{"formula": "WMoCSi", "sg": "P3m1", "xc": "r²SCAN", "remark": "without LO-TO splitting", "highest phonon wavenumber at q = 0 (without LO–TO splitting) [cm⁻¹]": 606}